First-principles data

## MgZn3O4 (Amm2)
PBEsol results
lattice parameter along the a axis: 3.264 Å
unit cell dimension b: 7.797 Å
unit cell dimension c: 7.791 Å
D_calc: 4.765 g/cm3
mean NN distance: 1.944 Å

## berlinite-type GaPO4
LDA results
lattice parameter along the a axis: 4.831 Å
unit cell dimension c: 10.96 Å
D_calc: 3.702 g/cm3
mean NN distance: 1.580 Å
smallest first-neighbour distance of gallium: 1.805 Å
longest center-to-vertex distance in the Ga coordination polyhedron: 1.818 Å
expt.: a = 4.903, c = 11.051 Å (291 K, powder X-ray diffraction), density 3.567 g/cm³ (trigonal)

## SrCaZrTiO6 (I-4, #82)
LDA results
lattice parameter along the a axis: 5.477 Å
unit cell dimension c: 7.987 Å
D_calc: 5.029 g/cm3
mean NN distance: 2.056 Å

## Cr2Tl (I4/mmm, #139)
PBEsol results
lattice parameter along the a axis: 3.033 Å
unit cell dimension c: 9.548 Å
D_calc: 11.66 g/cm3
mean NN distance: 2.537 Å

## ordered Ga0.375Al0.625As (P3m1, #156), (11-20) biaxial strain, ε = +2.4%
r2SCAN results
lattice parameter along the a axis: 4.062 Å
unit cell dimension c: 26.98 Å
D_calc: 4.140 g/cm3
mean NN distance: 2.471 Å
smallest first-neighbour distance of arsenic: 2.469 Å
longest center-to-vertex distance in the As coordination polyhedron: 2.513 Å

## RbCaInP2 (P-4m2, #115)
PBEsol results
lattice parameter along the a axis: 4.618 Å
unit cell dimension c: 7.798 Å
D_calc: 3.018 g/cm3
mean NN distance: 2.855 Å

## TiTaMo6 (P4/mmm, #123), under an applied pressure of 6 GPa
PBE results
lattice parameter along the a axis: 4.456 Å
unit cell dimension c: 6.304 Å
D_calc: 10.67 g/cm3
mean NN distance: 2.726 Å
smallest first-neighbour distance of tantalum: 2.737 Å
longest center-to-vertex distance in the Ta coordination polyhedron: 2.737 Å

## InGaSe2 (P4/mmm), +1.5% biaxial strain in the (001) plane
PBEsol results
lattice parameter along the a axis: 4.032 Å
unit cell dimension c: 5.568 Å
D_calc: 6.281 g/cm3
mean NN distance: 2.784 Å
smallest first-neighbour distance of selenium: 2.784 Å
longest center-to-vertex distance in the Se coordination polyhedron: 2.851 Å

## MoSSe (P-6m2, #187)
PBE+D3(BJ) results
lattice parameter along the a axis: 3.211 Å
unit cell dimension c: 12.41 Å
D_calc: 6.203 g/cm3
mean NN distance: 2.465 Å

## Pb2ZrMnO6 (P4mm)
PBE+U results
lattice parameter along the a axis: 5.640 Å
unit cell dimension c: 4.264 Å

## K3FeF6 (Fm-3m, #225)
PBEsol results
lattice parameter along the a axis: 8.787 Å
D_calc: 2.811 g/cm3
mean NN distance: 2.229 Å

## Sc4Co7Ge6 (Im-3m, #229)
PBE results
lattice parameter along the a axis: 7.850 Å
expt.: a = 7.85 Å (U4Re7Si6 type)